{"compound": "CuNaO", "space_group": "P4/mmm", "method": "r2SCAN+rVV10", "E_f [eV/atom]": -1.01}